Computed values

corundum Al2O3, calcium diffusing interstitially, doubly positive by r2SCAN meta-GGA → three-dimensional migration energy 3.19 eV
zinc-blende ZnTe, titanium diffusing interstitially, singly positive, unpaired electrons: 3 by HSE06 hybrid DFT → three-dimensional migration energy 1.48 eV